First-principles data

* amorphous InGaZnO4 with 6.9 OH groups/nm², O atom (in C2H7InNO; bonded to H and In; accepting an H bond from O, donating an H bond to O) of the adsorbed product of the step O-In(NMe2)2* + H2O → O-In(NMe2)(OH)* + HNMe2 (earlier: In(NMe2)3 monomer binds at O-H and loses NMe2 as HNMe2), at a coverage of 0.86/nm²: PBEsol ΔSCF on r²SCAN+rVV10 geometries (remark: its lab check passed, but had no case like this; one small patch, and a learned potential made the glass; the surface is metastable, as it has a lower form; the product may have lower forms) O 1s BE (vs. E_vac of the adsorbate-free surface, one-point calibration to experiment) 536.27 eV, oxygen 1s core-electron binding energy shift (ΔCEBE) from the same level in the substrate 1.63 eV
* plasma-free ALD of Ru metal on Ru(0001) by successive pulses of RuF5, HI and H2, doses: 10 Pa for 2 s then 100 Pa for 10 s then 100 Pa for 10 s, with 5 s purges: a mean-field microkinetic model on rev-vdW-DF2 (worse than guessing on published processes) (remark: this model missed its lab check; by-products leave only because the model's crowding weakens their binding; self-limited growth; the outcome rests on a by-product's vapour pressure, which is very unsure) net Ru atom uptake per ALD cycle at 100 °C 0.99 atoms/nm²